Crystal & Symmetry & Case & Method & Remark & Result \\
\hline
Sr$_2$Ca$_3$Zn$_2$ & P$\bar{1}$ & neutral Sr$_\text{Ca}$ (3-fold site), supercell size: 35 atoms, reference: pure elements & r²SCAN+rVV10 & doubtful: it includes the strain energy of another functional's geometry & formation energy 0.09 eV \\
Au$_3$Ga$_2$Al & - & slab cut parallel to the (001) plane, approximately 10 Å in thickness, {001}-oriented in the parent tetragonal frame, platinum in place of the outermost gold & r²SCAN-L & - & work function 4.52 eV \\
InGa$_2$Al$_3$Sb$_6$ & Cm & - & r²SCAN & - & lattice constant a 14.58 Å; lattice constant b 4.402 Å; lattice constant c 12.45 Å \\
Tl$_2$ZrSe$_3$ & P2$_1$/m & - & GGA-PBEsol & - & volume 27.1 Å³ per atom \\
LaY$_3$O$_6$ & R3 & neutral Li$_\text{i}$, 30-atom supercell & r²SCAN & - & net spin moment of the cell 1 μB; largest spin moment on one atom 0.090 μB \\
Ti$_3$Sn & Pm$\bar{3}$m & Ta$_\text{Sn}$, sublattice concentration 1/8 & LDA & doubtful: it includes the strain energy of another functional's geometry & substitution energy 1.20 eV \\
(1 0 1) MgLa$_2$P$_2$ surface & P4/mbm & 10.6 Å thick film & GGA-PBEsol & - & work function 3.10 eV \\
Sr$_2$PtZn$_7$ & P$\bar{4}$m2 & neutral Pt$_\text{Zn}$ (site 1 of 5), supercell size: 30 atoms, reference: pure elements & HSE & doubtful: it includes the strain energy of another functional's geometry & formation energy -1.37 eV \\
Y$_8$As$_4$PSe$_3$ & R$\bar{3}$m & neutral v$_\text{As}$ (site 2 of 2), 32-atom supercell & HSE & - & density of states within about 0.4 eV of the Fermi level 0.290 states/eV per atom \\
Pb2CdI6 & P-31m & sheet, 1 layer & TASK & - & electron affinity 3.07 eV \\
NbCo$_3$Al$_2$ & P4/mmm & Cd$_\text{Al}$, sublattice concentration 1/8 & HSE12s & - & density of states within about 0.4 eV of the Fermi level 0.429 states/eV per atom \\
SrRhNiSb2 & P4/nmm & (100) surface, 6.7 Å film & r²SCAN & - & surface energy 0.79 J/m² \\
TaW3Se6Te2 & P3m1 & As substituting for Te (next to 3 Ta), 1 in 6 & HSE06+D3(BJ) & - & density of states within about 0.4 eV of the Fermi level 0.203 states/eV per atom \\
BaMgAsF & P4/nmm & - & HSE & - & formation energy -2.23 eV per atom \\
(0 0 1) CeTeCl surface & P4/nmm & 8.1 Å thick film & WC & - & magnetic moment 0.33 μB per atom \\
(0001) Ga$_3$Bi surface & P6$_3$/mmc & 11.5 Å thick film & GGA-PBEsol & - & work function 4.16 eV \\
YRh$_4$B$_4$ & P4$_2$/nmc & Ga$_\text{B}$, sublattice concentration 1/16 & SevenNet-0 (machine-learned potential) & - & substitution energy -0.07 eV \\
Sr2LaF8 & Immm & (001) surface, 6.1 Å film & HSE & - & work function 7.33 eV \\
K4CdBi2 & R-3m & - & r²SCAN+SOC & - & hole mass (harmonic mean over directions) 1.458 m_e \\
Hf2TiTe6 & P-3m1 & I substituting for Te (site 1 of 3), 1 in 24 & r²SCAN+D3(BJ) & - & substitution energy -0.22 eV \\
(11$\bar{2}$0) HfTaGaC surface & P$\bar{3}$m1 & 7.9 Å thick film & GGA-PBEsol & - & work function 3.52 eV \\
(11$\bar{2}$0) ZnHfN$_2$ surface & R$\bar{3}$m & 8.3 Å thick film & GGA-PBEsol & - & surface energy 1.44 J/m² \\
(1 0 0) PdZn$_3$ surface & I4/mmm & 9.4 Å thick film & optB88-vdW & doubtful & density of states within about 0.2 eV of the Fermi level 0.239 states/eV per atom \\
Sn$_4$S$_4$Se$_3$Te & Pm & neutral v$_\text{S}$ (site 4 of 4), 24-atom supercell & HSEsol & - & density of states within about 0.4 eV of the Fermi level 0.044 states/eV per atom \\